DFT results

DD-RSH-CAM predicts that interstitial Se in B4 magnesium selenide has a transition level above valence band (+2/+1) of 0.98 eV, a transition level below conduction band (+2/+1) of 3.65 eV, a transition level above valence band (+1/0) of 1.11 eV, a transition level below conduction band (+1/0) of 3.52 eV, a transition level above valence band (0/-2) of 3.40 eV and a transition level below conduction band (0/-2) of 1.23 eV.

r2SCAN with HSE06 band edges gives interstitial Ir in Ir2S3 (iridium(III) sulfide) (space group Pbcn) a transition level above valence band (0/-1) of 1.23 eV and a transition level below conduction band (0/-1) of 0.55 eV.